First-principles data

According to r2SCAN meta-GGA, SnZnBaS4 (I-4, tetragonal) has a m_e* of 0.53 m0. At the rev-vdW-DF2 level, InSiTe3 (P-31m, trigonal) shows a volumetric mass density of 5.59 g cm⁻³ and an energy relative to the most stable decomposition products of -50 meV atom⁻¹.